[RPBE on rescaled r2SCAN geometries] Ta4N5 (I4/m), boron trapped by the tantalum vacancy, B adjacent to 3 N (remark: not checked against measurements): interstitial B–vacancy binding energy without zero-point correction (positive = attractive) = 2.13 eV, trapping energy of interstitial boron at the vacancy (positive if trapping is favourable, including r2SCAN zero-point energy) = 2.14 eV